{"compound": "gas-phase dissociative ionization e⁻ + GaMe2(NH3) → GaMe2 + NH3⁺ + 2 e⁻", "method": "PBE0-D3(BJ)//ωB97X-D3(BJ)", "remark": "not checked against measurements", "0 K thermochemical threshold energy [eV]": 10.57}
{"compound": "InGaZnO4", "space_group": "P2/m, monoclinic", "system": "S_O defect, ordered cation arrangement, at the O site with 2 Ga and 2 Zn nearest neighbours, mean distance 2.03 Å, net magnetization 1 μB in charge state +1 and 0 μB in charge state 0, metastable structure in charge state 0", "method": "hybrid DFT (HSE06)", "remark": "one charge is never the lowest (negative U); such energies were too low in their lab check", "photon energy of vertical emission on electron capture at charge +1, if radiative [eV]": 1.41, "E_abs for electron photoemission to the conduction band from q = 0 (vertical) [eV]": 2.82, "vertical optical emission energy, defect to valence band, charge 0 before capture [eV]": 0.20, "vertical photoionisation energy for hole release from charge state +1 [eV]": 1.61}
{"compound": "H at an interstitial site in amorphous In-Ga oxide (In:Ga = 3:1 at. ratio)", "system": "E_F at the CBM, referenced to ½H2", "method": "DD-PBE0", "remark": "a learned potential made the glass; the activation energy is too high, to judge by measurements", "standard deviation across samples of the minimum formation energy plus long-range diffusion barrier, charge +1 [eV]": 0.09}
{"compound": "Rh substituting for Ta in amorphous Ir45Ta55", "system": "site-averaged", "method": "RPBE on r2SCAN geometries", "remark": "the same calculation in r2SCAN missed its lab check; a learned potential made the glass; only 2 sites gave a value; sites were chosen for an easy hop of the host's atom", "activation energy offset from tantalum self-diffusion by vacancy hopping (migration energy difference minus vacancy binding energy) [eV]": 0.62}
{"compound": "(110) surface of tungsten carrying 3.5 F per nm² on the terrace", "system": "etch step *WOF + *F → WOF2(g) (the W is an adatom, and takes F from the terrace), surface area of 1.13 nm² per cell", "method": "rev-vdW-DF2//r2SCAN+rVV10", "remark": "not checked against measurements", "reaction energy with the adsorbed products as the final state [eV]": 0.51}
{"compound": "dried a-SiO2 substrate with strained Si exposed at the surface and free OH at 1.4 groups/nm²", "system": "reaction GeH4 → GeH3* + H* (opening one of the surface's Si-O bonds), A = 1.45 nm² per cell", "method": "optB88-vdW//r2SCAN+rVV10", "remark": "not checked against measurements; one patch of a glass that a learned potential made; the slab has a lower form", "reaction energy from the separated reactants to the adsorbed products [eV]": -1.14}
{"compound": "diamond cubic Si", "space_group": "Fd-3m, cubic", "system": "C_Si–Sb_Si, charge -1, atom: Sb with 3 Si at 2.56 to 2.57 Å and 1 C at 2.94 Å, part of the defect", "method": "r2SCAN ΔSCF", "remark": "such values missed their lab check, which had only other elements; one k-point can split like atoms by about 0.3 eV", "Sb 3d core-level binding energy shift relative to substitutional Sb on the Si site in charge state +1 [eV]": -1.46, "initial-state contribution to the Sb 3d core-level shift relative to substitutional Sb on the Si site in charge state +1 [eV]": -1.37, "core-hole screening contribution to the Sb 3d binding-energy shift with respect to substitutional Sb_Si with charge +1 [eV]": -0.09}
{"compound": "Al(hfac)(CH3)2 adsorbed on Cu(111)", "system": "hfac: hexafluoroacetylacetonate", "method": "r2SCAN+rVV10//rev-vdW-DF2", "remark": "the same calculation in rev-vdW-DF2 missed its lab check on binding energies", "Gibbs free energy change on adsorption (harmonic) at 200 °C and 10 Pa [eV]": 0.52, "Gibbs free energy change on adsorption (harmonic) at 300 °C and 10 Pa [eV]": 0.79, "Gibbs free energy change on adsorption (harmonic) at 400 °C and 10 Pa [eV]": 1.06}
{"compound": "clean (110) facet of Mo", "system": "reaction C2H5S* + H2 → C2H6S + H* at a full inhibitor layer of diethyl sulfide (bound by Et2S → C2H5S* + C2H5*; 2.6 per nm²), 1.54 nm² supercell, gas pressure 10 Pa", "method": "transition-state theory on optB88-vdW//r2SCAN+rVV10", "remark": "r2SCAN+rVV10 missed its lab check on layers' densities and losses; the reference surface relaxed to a lower form; the saddle may be that of another motion", "Arrhenius activation energy referenced to the adsorbed state at 250 °C [eV]": 0.66, "common logarithm of the forward reaction rate coefficient (per second, from the adsorbed state) at 250 °C": 4.0, "decadic logarithm of the reaction probability per incident molecule at 250 °C": -16.0}
{"compound": "adsorbed MoO2Cl2 on a bare monoclinic HfO2 (-111) surface", "system": "non-dissociative adsorption, θ = 0.76 nm⁻²", "method": "ωB97M-V//r2SCAN+rVV10", "remark": "not checked against measurements", "adsorbate binding energy E_b (more negative = stronger binding) [eV]": -3.10}
{"compound": "a 5-layer stack of WSe2 in AbA BcB AbA CaC AbA stacking", "system": "sites lettered from the bottom, anions in capitals", "method": "r2SCAN+rVV10", "remark": "not checked against measurements", "average electrostatic potential at the atoms of layer 2 relative to those of layer 1 (layers numbered from the bottom) [mV]": -38.8, "sheet density of electrons donated by layer 1 to layer 2 above [×10¹² cm⁻²]": 1.36, "average electrostatic potential at the atoms of layer 3 relative to those of layer 2 (layers numbered from the bottom) [mV]": 47.8, "sheet density of electrons donated by layer 2 to layer 3 above [×10¹² cm⁻²]": -1.46, "average electrostatic potential at the atoms of layer 4 relative to those of layer 3 (layers numbered from the bottom) [mV]": 47.6, "sheet density of electrons donated by layer 3 to layer 4 above [×10¹² cm⁻²]": -1.47}
{"compound": "clean (001) facet of m-WO3", "system": "etch step COF2(g) → COF (on 1 O) + F (on 1 W) (COF2 breaking its C-F bond), surface area of 1.08 nm² per cell", "method": "RPBE//r2SCAN+rVV10", "remark": "not checked against measurements; a higher saddle may lie on the way", "ΔE‡ relative to the adsorbed state [eV]": 1.43, "energy of the transition state relative to the isolated reactants [eV]": 1.58, "E_a,rev [eV]": 0.34, "overall barrier (largest rise from any state to a later one) [eV]": 1.58}
{"compound": "dissociative electron capture by gaseous CClBr2I to give CClBrI⁻ and atomic bromine", "method": "r2SCAN-D4//ωB97X-D3(BJ)", "remark": "not checked against measurements", "0 K thermochemical threshold energy [eV]": -0.17}
{"compound": "gas-phase reaction AlBrI2 → AlI2 + Br", "method": "a collision-limit estimate on PBE0-D3(BJ) with Lindemann falloff", "remark": "not checked against measurements", "common logarithm of an upper bound to k in s⁻¹ at 300 °C, N2 bath gas at 100 Pa": -21.6}
{"compound": "V_O–2F complex near the a-Al2O3/bixbyite In2O3(001) interface", "system": "depth in a-Al2O3 = 0.1 Å, relative to interface 1", "method": "hybrid DFT (HSE06)", "remark": "one site in one model", "net spin moment, q = 0 [Bohr magnetons]": 0.00}
{"compound": "otherwise H-covered 4H-SiC(0001) with bilayer steps", "system": "reaction SiH2Cl2(g) → SiH2Cl* + Cl* (dissociative adsorption; SiH2Cl goes to the C atom and Cl to the Si atom) at an atom of a step's edge and a top atom bonded to it (bare C and bare Si), 2.62 nm² cell", "method": "r2SCAN+rVV10", "r(Si-C), bond formed, in the product geometry [Å]": 1.91, "r(Cl-Si), bond formed, in the product geometry [Å]": 2.08}